Calculations on the reaction SiH3N(CH3)2* → N(CH3)2* + SiH3* on Si-terminated IrSi(011) (axes b < a < c) precovered with 7.6 Cl per nm² (1.57 nm² cell) with rev-vdW-DF2 (remark: the layer rearranges into a higher form than its reference, and a lower one may exist) yield a transition-state N–Si bond length for the bond being broken of 2.19 Å, a magnitude of the imaginary frequency at the transition state in the rigid-slab approximation of 315 cm⁻¹, a q_Bader(ads) at the TS of -0.21 e and a ΔZPE‡ (forward) of 0.00 eV.

Calculations on the reaction Y* + 3 HCl(g) + 2 NH3(g) → Y vacancy holding 3 H + YCl3(NH3)2(g) at a top Y atom (originally bonded to 5 O) on clean Y₂O₃(111) surface of the bixbyite phase (1.94 nm² cell) with r2SCAN+rVV10 (remark: not checked against measurements) yield an overall ΔE per removed atom of -2.97 eV.

With r2SCAN+rVV10, we obtain for the reaction O-H* + O-V(NMe2)3* → (O)2V(NMe2)2* + HNMe2 (later ligand exchange; following O-H* + V(NMe2)4 → O-V(NMe2)3* + HNMe2; the grafted V is bonded to one O of the surface) on OH-terminated amorphous SiO₂ (4.1 OH/nm²) (1.45 nm² cell) (remark: this method missed its lab check on barriers; a higher saddle may lie on the way; one patch of a glass that a learned potential made) a barrier height of 0.51 eV, a reverse barrier from the adsorbed products of 0.56 eV and an overall kinetic barrier for reaction and desorption (largest cumulative climb between any state and a later one) of 0.74 eV.

With PBEsol on HSE06 geometries, we obtain for an Y-on-Al substitution paired with a Zr-on-Al substitution in wurtzite AlN (P6₃mc) (charge -1, spin 1, about Cs symmetry, nucleus: Zr with 5 N at 2.10 to 2.79 Å, part of the defect and with the most spin) (remark: sensitive to the k-mesh) a N↑ − N↓ in the atom's Voronoi cell of 0.822 electrons.

Calculations on a Fe interstitial in B-Nb₂O₅ with DFT-HSE06 (remark: a lower state may be missing; a further charge may be stable; the carriers may be the host's own; a charge may not be stable; this method missed its lab check) yield a most positive thermodynamically stable charge state of 6 e.

With DFT (LDA), we obtain for (Ga, V) co-doped monoclinic ZrO₂ (P21/c) with 3.12% Ga and 3.12% V on the cation sites (stress-free, one quasi-random Zr30GaVO64 cell) (remark: not checked against measurements) an energy relative to the polar orthorhombic Pca2_1 phase of -36.3 meV per formula unit.

Calculations on a Ni-on-Mg substitution in MgO (Fm3̄m) (net spin 0 μB at charge +2 and 1 μB at charge +1) with HISS (remark: a lower electronic state was found; such barriers missed their lab check, and real ones can be far lower) yield a classical h⁺ capture barrier (CCD curve crossing, q_initial = +1) of 0.08 eV and a Marcus hole-capture barrier, q = +1 of 0.08 eV.

With r2SCAN+rVV10//rev-vdW-DF2, we obtain for the reaction HCHO* → HCO* + H* on Ru(0001) precovered with 2.0 CH2CHCHCH2 per nm² (1.02 nm² cell) (remark: the same calculation in rev-vdW-DF2 missed its lab check on clean surfaces' barriers) an E_TS − E_IS, with the adsorbed reactant as initial state of 0.15 eV and a transition-state energy relative to that on the clean surface, both referenced to the gas phase of -0.06 eV.

Calculations on an F atom (bonded to S; one of 3 alike) of intact adsorbed SF4 on clean NiSi(010) (Pnma setting, b the shortest axis) (coverage 0.89 per nm²) with PBEsol ΔSCF on r2SCAN+rVV10 geometries (remark: its lab check passed, but had no case like this; the thin slab distorts; the surface is metastable, as it has a lower form; at best metastable, as a reacted form is lower) yield a F 1s core-level binding energy (CLBE, Fermi-level reference, aligned to one measured peak) of 685.07 eV.

Calculations on ZrO₂:(Sc,V) in the polar Pca2₁ phase, on 6.25% and 6.25% of cation sites respectively (stress-free, one quasi-random Zr28Sc2V2O64 cell) with r2SCAN+rVV10 yield an average polar distortion amplitude per anion, measured from the fluorite positions of 0.224 Å.

Calculations on an Os-on-Ga substitution in wurtzite GaN (P6₃mc) (charge +3, spin 1, about C3v symmetry, nucleus: Ga with 4 N at 1.94 to 1.96 Å, 4.55 Å from the atom with the most spin, mean of 3 alike) with DD-PBE0 on HSE06 geometries (remark: the isotropic part lacks core polarization) yield an A_iso(⁶⁹Ga) of -1.46 MHz and an axial hyperfine coupling constant b of ⁶⁹Ga (with A∥ = a + 2b) of -0.16 MHz.

With ωB97M-V//ωB97X-D3(BJ), we obtain for the vapor-phase protolysis Rh(hfac)(CO)₂ + N₂H₄ -> Rh(NH₂NH)(CO)₂ + Hhfac (Hhfac: hexafluoroacetylacetone (enol), hfac: hexafluoroacetylacetonate) (remark: this method missed its lab check on transition metals' reaction enthalpies) an enthalpy of reaction at 298 K of 81.2 kJ mol⁻¹, a Gibbs free energy of reaction at 100 °C and 1 bar of 69.4 kJ mol⁻¹, a Gibbs free energy of reaction at 200 °C and 1 bar of 65.6 kJ mol⁻¹, a Gibbs free energy of reaction at 300 °C and 1 bar of 61.8 kJ mol⁻¹ and a Gibbs free energy of reaction at 400 °C and 1 bar of 57.9 kJ mol⁻¹.